DFT results

r2SCAN predicts that Ti₂Pd₂Au₃ (space group C2/m) has a ⟨ε2^inter⟩ (800–2500 nm) of 30.